First-principles data

Formula	Space group	System	Functional	Remark	Result
tetragonal AGGS	I-4	gallium vacancy (VGa)	r2SCAN with HSE06 band edges	further charges may be stable	(−/2−) level relative to the valence band maximum 1.81 eV; (−/2−) level's depth below the conduction band minimum 1.26 eV; (2−/3−) level relative to the valence band maximum 2.02 eV; (2−/3−) level's depth below the conduction band minimum 1.05 eV
orthorhombic Sr<sub>3</sub>BaO<sub>4</sub>	Cmmm	fluorine-on-oxygen substitution (FO), site 4h at 0.26 0 0.5	HSE06	-	(+/0) level relative to the valence band maximum 4.16 eV; (+/0) level's depth below the conduction band minimum 0.01 eV
monoclinic gallium oxide	-	vacancy-titanium pair (VGa–TiGa)	HSE06	-	(+/0) level relative to the valence band maximum 0.64 eV; (+/0) level's depth below the conduction band minimum 3.54 eV; (0/2−) level relative to the valence band maximum 1.69 eV; (0/2−) level's depth below the conduction band minimum 2.49 eV
pyrochlore lanthanum hafnate	-	magnesium-on-lanthanum substitution (MgLa)	HSE06	further charges may be stable	(+/−) level relative to the valence band maximum 0.70 eV; (+/−) level's depth below the conduction band minimum 5.28 eV
hexagonal gallium(II) sulfide	P-6m2	arsenic-on-sulfur substitution (AsS), site 2i at 2/3 1/3 0.15	r2SCAN+rVV10 with HSE06 band edges	-	(0/−) level relative to the valence band maximum 0.50 eV; (0/−) level's depth below the conduction band minimum 1.89 eV
BaHfN2	P4/nmm	Ba vacancy	HSE06	further charges may be stable	(−/2−) level relative to the valence band maximum 0.42 eV; (−/2−) level's depth below the conduction band minimum 1.87 eV
4H-SiC	P63mc	Be on Si's site next to Mg on Si's site	HSE06	at or just beyond a band edge in HSE06	(+/0) level relative to the valence band maximum -0.04 eV; (+/0) level's depth below the conduction band minimum 3.18 eV
orthorhombic SnBa<sub>2</sub>	Pnma	indium-on-tin substitution (InSn)	HSE06	-	(0/−) level relative to the valence band maximum 0.24 eV; (0/−) level's depth below the conduction band minimum 0.12 eV
orthorhombic Ba<sub>4</sub>SeS<sub>3</sub>	Cmmm	potassium-on-barium substitution (KBa), site 4g at 0.24 0 0	DD-RSH-CAM	further charges may be stable	(+/−) level relative to the valence band maximum 0.60 eV; (+/−) level's depth below the conduction band minimum 3.11 eV
monoclinic TaLi<sub>5</sub>O<sub>5</sub>	C2/m	lithium vacancy (VLi), site 2a at 0 0 0	HSE06	-	(0/−) level relative to the valence band maximum 0.84 eV; (0/−) level's depth below the conduction band minimum 4.53 eV
tetragonal AlMg<sub>2</sub>AgSe<sub>4</sub>	I-42m	selenium vacancy (VSe)	r2SCAN+rVV10 with HSE06 band edges	-	(2+/0) level relative to the valence band maximum 0.96 eV; (2+/0) level's depth below the conduction band minimum 1.94 eV; (0/−) level relative to the valence band maximum 2.79 eV; (0/−) level's depth below the conduction band minimum 0.12 eV
Bi6SeO12	R-3	Sn on Bi's site	HSE06	-	(+/0) level relative to the valence band maximum 2.01 eV; (+/0) level's depth below the conduction band minimum 1.02 eV; (0/−) level relative to the valence band maximum 2.70 eV; (0/−) level's depth below the conduction band minimum 0.33 eV
K2NiF4-type ZrBa<sub>2</sub>O<sub>4</sub>	-	chlorine-on-oxygen substitution (ClO), site 4e at 0 0 0.16	r2SCAN with HSE06 band edges	further charges may be stable	(+/0) level relative to the valence band maximum 4.60 eV; (+/0) level's depth below the conduction band minimum 0.01 eV
monoclinic TiSi<sub>2</sub>O<sub>6</sub>	C2/c	neodymium-on-titanium substitution (NdTi)	HSE06	further charges may be stable; 4f levels left out	(0/−) level relative to the valence band maximum 1.11 eV; (0/−) level's depth below the conduction band minimum 4.10 eV
NbOF3	Cmcm	interstitial H	r2SCAN+rVV10 with HSE06 band edges	-	(+/0) level relative to the valence band maximum 4.03 eV; (+/0) level's depth below the conduction band minimum 0.01 eV
tetragonal CdAg<sub>2</sub>SiTe<sub>4</sub>	I-42m	tellurium antisite on the silicon site (TeSi)	r2SCAN+rVV10 with HSE06 band edges	-	(+/0) level relative to the valence band maximum 0.15 eV; (+/0) level's depth below the conduction band minimum 0.96 eV; (0/−) level relative to the valence band maximum 1.00 eV; (0/−) level's depth below the conduction band minimum 0.11 eV